B3LYP-D4/C-PCM with 12 explicit outer waters run on aqueous-phase [TiOF(H2O)4]+, octahedral, spin multiplicity 1 finished: average titanium–fluorine bond length = 1.874 Å, mean Ti–oxo bond distance = 1.645 Å, d_avg(Ti–OH₂) = 2.184 Å, H-bond count with outer waters (solute as donor) = 8, number of HOH···solute hydrogen bonds from the outer waters = 4